First-principles data

BiAs₃Sb₄Se₆Te₆ (#6) by PET-OMat-S (machine-learned potential) (remark: doubtful: it includes the strain energy of another functional's geometry) → ΔH_mix relative to Bi₂Sb₂Se₃Te₃ (Cm) and As₂Sb₂Se₃Te₃ (Cm) 12.56 meV atom⁻¹